Crystal	Symmetry	Case	Method	Remark	Result
Co	P63/mmc	cleavage through a sheet of interstitial H in the (0001) plane, 19.12 H per nm² or 1 per primitive cell of the plane, neutral cell, cut between atomic planes 1.98 Å apart	r2SCAN+rVV10 on rescaled PBEsol geometries	-	change in relaxed ideal work of fracture per H atom (energy at the new surface minus that in the bulk, negative if embrittling) -0.55 eV; relaxed (W$_{sep}$ − W$_{sep}$,pure)/W$_{sep}$,pure -32.8 %
Ge	Fd$\bar{3}$m, no. 227	cleavage through a sheet of interstitial H in the (111) plane, H areal density 3.58 nm⁻², i.e. 1 per 2 in-plane primitive cells, uncharged cell, interlayer spacing 2.46 Å at the cut	PBEsol on rescaled r2SCAN geometries	not checked against measurements; may be of another magnetic state; less certain, as the guest may lift the face's reconstruction	change in relaxed ideal work of fracture per H atom (energy at the new surface minus that in the bulk, negative if embrittling) -1.82 eV; relaxed (W$_{sep}$ − W$_{sep}$,pure)/W$_{sep}$,pure -49.2 %; Griffith work of fracture after relaxation (both fracture surfaces together) 1.082 J/m^2
Si$_3$N$_4$	P6$_3$/m, no. 176	cleavage through a sheet of interstitial H in the (10-10) plane, β-Si$_3$N$_4$ type, H coverage of the cleavage plane 4.53 atoms/nm² (1 per primitive 1×1 cell), neutral supercell, cleavage between atomic layers 1.24 Å apart, Si termination on both faces	HSE06 on r2SCAN geometries	not checked against measurements; may depend on the slab's thickness	change in relaxed ideal work of fracture per H atom (energy at the new surface minus that in the bulk, negative if embrittling) -4.61 eV; relaxed (W$_{sep}$ − W$_{sep}$,pure)/W$_{sep}$,pure -69.5 %; Griffith work of fracture after relaxation (both fracture surfaces together) 1.465 J/m^2
Si	Fd$\bar{3}$m, no. 227	cleavage through a sheet of interstitial H in the (111) plane, H areal density 3.9 nm⁻², i.e. 1 per 2 in-plane primitive cells, uncharged cell, interlayer spacing 2.36 Å at the cut	r2SCAN	not checked against measurements; may depend on the slab's thickness; less certain, as the guest may lift the face's reconstruction	change in relaxed ideal work of fracture per H atom (energy at the new surface minus that in the bulk, negative if embrittling) -2.66 eV; relaxed (W$_{sep}$ − W$_{sep}$,pure)/W$_{sep}$,pure -54.9 %; Griffith work of fracture after relaxation (both fracture surfaces together) 1.364 J/m^2
InP	F-43m	cleavage through a sheet of interstitial H in the (110) plane, 8.11 H per nm² or 2 per primitive cell of the plane, neutral cell, cut between atomic planes 2.09 Å apart, with In and P outermost on both sides	HSE06 on r2SCAN geometries	not checked against measurements; the guests' form in the crystal is probably only metastable	change in relaxed ideal work of fracture per H atom (energy at the new surface minus that in the bulk, negative if embrittling) -0.73 eV; relaxed (W$_{sep}$ − W$_{sep}$,pure)/W$_{sep}$,pure -69.4 %; Griffith work of fracture after relaxation (both fracture surfaces together) 0.417 J/m^2
Al	Fm-3m	cleavage through a sheet of interstitial H in the (111) plane, 7.26 H per nm² or 1 per 2 primitive cells of the plane, neutral cell, cut between atomic planes 2.30 Å apart	PBEsol on rescaled r2SCAN geometries	-	change in relaxed ideal work of fracture per H atom (energy at the new surface minus that in the bulk, negative if embrittling) -0.51 eV; relaxed (W$_{sep}$ − W$_{sep}$,pure)/W$_{sep}$,pure -29.9 %
Ir	Fm-3m	cleavage through a sheet of interstitial H in the (111) plane, 3.91 H per nm² or 1 per 4 primitive cells of the plane, neutral cell, cut between atomic planes 2.22 Å apart	r2SCAN+rVV10 on r2SCAN geometries	-	change in relaxed ideal work of fracture per H atom (energy at the new surface minus that in the bulk, negative if embrittling) -1.65 eV; relaxed (W$_{sep}$ − W$_{sep}$,pure)/W$_{sep}$,pure -17.6 %
AlN	P6$_3$mc, no. 186	cleavage through a sheet of interstitial H in the (10-10) plane, wurtzite-type, 1 H per 2 planar primitive cells (3.24 at./nm²), electrically neutral cell, fracture through the 1.79 Å gap between atomic planes, Al and N in the outermost layer of each face	r2SCAN	not checked against measurements; may depend on the slab's thickness	change in relaxed ideal work of fracture per H atom (energy at the new surface minus that in the bulk, negative if embrittling) -3.18 eV; relaxed (W$_{sep}$ − W$_{sep}$,pure)/W$_{sep}$,pure -34.1 %; Griffith work of fracture after relaxation (both fracture surfaces together) 3.19 J/m^2